Calculated properties

r2SCAN meta-GGA predicts that O5P2 (Fdd2) has a r2SCAN electronic dielectric constant of 2.43.